Simulation summary

## decomposition of surface-bound N2O to surface-bound NO and N on Mo(110) with 1.8 coadsorbed CH2CHCHCH2 per nm², cell cross-section 1.12 nm^2
optB88-vdW//rev-vdW-DF2 results
remark: the same calculation in rev-vdW-DF2 missed its lab check on clean surfaces' barriers; the layer rearranges into a lower form than its reference; the layer has a lower arrangement that the search missed; the layer rearranges into a higher form than its reference, and a lower one may exist
reverse reaction barrier with respect to separately adsorbed products: 2.67 eV

## surface SiH3CH3 splitting into CH3 and SiH3, all adsorbed, on Ru/Si-terminated CsCl-type RuSi(110) precovered with 14.4 Si per nm², cell cross-section 0.97 nm^2
r2SCAN+rVV10//rev-vdW-DF2 results
remark: the same calculation in rev-vdW-DF2 missed its lab check on clean surfaces' barriers; the surface itself rearranges; the layer rearranges into a higher form than its reference, and a lower one may exist
reverse reaction barrier with respect to separately adsorbed products: 2.50 eV